{"formula": "trigonal CdSSeZn", "sg": "P3m1, no. 156", "xc": "PBEsol+D3(BJ)", "electron effective mass [m₀]": 0.10}
{"formula": "B6O", "sg": "R-3m", "xc": "r2SCAN+rVV10", "electron effective mass [m₀]": 0.33}